The initial uptake of (ethylcyclopentadienyl)(pyrrolyl)ruthenium with no inhibitor on clean ruthenium (0001) versus OH-terminated amorphous TiO₂ (4.1 OH/nm²) (under 10 Pa of precursor) was studied in transition-state theory on rev-vdW-DF2//r²SCAN+rVV10 (no better than guessing on published processes) (remark: this method missed its lab check on sticking probabilities; first steps on ideal surfaces, not a film's selectivity; one patch of a glass that a learned potential made; this approach missed its lab check on selectivity; uptake on Ru(0001) may be too high), where its log10 uptake rate on Ru(0001) minus log10 uptake rate on TiO₂ at 150 °C equals 0.2.